Computed values

At the r2SCAN level, an In atom (bonded to 5 O; 2.57 Å from the defect) at an O vacancy holding two H (charge +2; as one H on metal and a hydroxyl; the missing O was bonded to 3 Zn; nearest metals Zn at 1.8 Å, Zn at 2.2 Å, Zn at 2.5 Å, Zn at 3.2 Å and In at 3.7 Å) in amorphous InGaZnO4 (cooled at 270 K/ps) (remark: such values missed their lab check, which had only other elements; a learned potential made the glass) shows a ¹¹⁵In quadrupolar coupling constant C_Q of -193 MHz and a ηQ of 0.67.